Calculated properties

Crystal; Symmetry; System; Functional; Remark; Result; measured
MgO3Sn; P4mm; -; DFT-r2SCAN; -; theoretical band gap 1.9 eV; MgO3Sn (phase not stated): optical gap = 3.38 eV (film, direct allowed, spray-deposited from 1:1 Mg:Sn solution, annealed at 500 C, Tauc plot)
S4Sn2Te2Zr; P-3m1; -; DFT (LDA); -; density of states within about 0.2 eV of the Fermi level 0.297 states/eV per atom; -
LiAgIn2Se4; C2; -; DFT-HSE06; -; theoretical band gap 1.8 eV; -
Mg2MnSe3; Imm2; -; MS2; -; largest spin moment on one atom 4.262 μB; -
Cu4IrTa; F-43m; -; DFT-r2SCAN; -; "density 13.83 g/cm³; mean distance to the nearest neighbour 2.502 Å; lattice constant a 6.704 Å; mean distance from the Ir site to its 16 nearest neighbours 2.810 Å"; -
C6H12N2PdS4; P-1; under an applied pressure of 4.5 GPa; rVV10; -; volume 9 Å³/atom; -
Al3AsN3Sb; Cm; -; AM05; -; theoretical band gap 0.0 eV; -
PdRu8; I4/mmm; -; MACE-MPA-0 (machine-learned potential); -; formation energy 0.1 eV/atom; -
Ge3Si3Sn2; Amm2; -; revTPSS; -; volume 25 Å³/atom; -
HgGaSbTe; R3m; -; DFT-r2SCAN; -; "shear modulus (Hill average) 22.32 GPa; Young's modulus (Hill average) 57.50 GPa; elastic constant C11 74.95 GPa; elastic constant C12 27.69 GPa; elastic constant C13 27.49 GPa; elastic constant C33 93.84 GPa"; -
Ag3F6Rb; Cmmm; at the lattice parameters of KAg3F6; SOGGA; -; density of states within about 0.2 eV of the Fermi level 0.408 states/eV per atom; -
Nb3Al2Mo4; P-3m1; -; DFT-PBEsol; -; lowest optical phonon at the zone centre (negative if imaginary) 102.0 cm⁻¹; -
CuGa3; Cmmm; -; DFT-r2SCAN; doubtful: it relaxed to a cell whose proportions differ from the given one's by over 8%; formation energy 0.1 eV/atom; -
GaMgZn2; Pmma; -; MS-PBEl; -; density of states within about 0.2 eV of the Fermi level 0.304 states/eV per atom; -
Sr2Se3; P-1; -; DFT (LDA); -; "shear modulus (Hill average) 17.86 GPa; Young's modulus (Hill average) 47.42 GPa; Poisson's ratio (Hill average) 0.328; longitudinal speed of sound in a polycrystal 3.772 km/s; transverse speed of sound in a polycrystal 1.910 km/s"; -
FeNi; P42/mmc; relaxed from Pmmm; r2SCAN+rVV10; -; "density of states within about 0.2 eV of the Fermi level 0.551 states/eV per atom; spin polarisation near the Fermi level -50.09 %; largest spin moment on one atom 3.021 μB"; Fe0.5Ni0.5 (alloy, Fm-3m): ordered moment = 2.54 μB (single crystal, for Fe, 300 K, disordered, neutron scattering)